{"formula": "tungsten trioxide", "sg": "P-421m, no. 113", "case": "iron substituting for tungsten (FeW), substitution level 1/8", "xc": "DD-r²SCANH", "theoretical occupied-unoccupied gap [eV]": 1.536, "total spin moment ms of the cell [μ_B]": 4, "maximum spin magnetic moment on a single atom [μ_B]": 1.792}
{"formula": "4H-Ge", "sg": "P63/mmc", "case": "Zn substituting for Ge (site 2 of 2), 1 in 32", "xc": "WC", "theoretical occupied-unoccupied gap [eV]": 0.000}
{"formula": "BeGeNa2Se4", "sg": "I-4, no. 82", "case": "neutral selenium-on-sodium antisite defect (SeNa) (site 2 of 2), 32 atoms per supercell", "xc": "HSE06", "theoretical occupied-unoccupied gap [eV]": 0.000}
{"formula": "GeAs2Te4", "sg": "R-3m", "case": "V substituting for Te (3-fold site), 1 in 16", "xc": "rev-vdW-DF2", "remark": "doubtful: the moment doesn't fit the electron count, so bands are partly filled on this k-mesh", "theoretical occupied-unoccupied gap [eV]": 0.000}
{"formula": "wolframite-type zinc tungstate", "case": "ruthenium substituting for tungsten (RuW), substitution level 1/4", "xc": "HSE06", "theoretical occupied-unoccupied gap [eV]": 1.819, "total spin moment ms of the cell [μ_B]": 2, "maximum spin magnetic moment on a single atom [μ_B]": 0.994}
{"formula": "NiO2Te", "sg": "P1, no. 1", "case": "neutral nickel vacancy defect (VNi) (site 4 of 4), 32 atoms per supercell", "xc": "r²SCAN", "theoretical occupied-unoccupied gap [eV]": 0.191}
{"formula": "Hf2Se3Te", "sg": "P2/m, no. 10", "case": "neutral oxygen interstitial (O_i), 24 atoms per supercell", "xc": "r²SCAN-L", "theoretical occupied-unoccupied gap [eV]": 0.000}
{"formula": "Al4Ga2N3P3", "sg": "P3m1, no. 156", "case": "neutral nitrogen vacancy defect (VN) (site 1 of 3), 48 atoms per supercell", "xc": "PBEsol", "theoretical occupied-unoccupied gap [eV]": 0.000}